- substitutional Cl at the O site in low-density amorphous InGaZnO4 (ρ = 5.53 g/cm³), O site originally coordinated by Ga (1.85 Å), Zn (1.93 Å) and In (2.14 Å): HSE06 (relaxed in HSE06) (remark: a learned potential made the glass; not checked against measurements; one site in one model; the ion has left its site, so it's more like an interstitial near a neutral vacancy; includes a lasting rearrangement of the glass) E_c − ε(1+/1-) -0.21 eV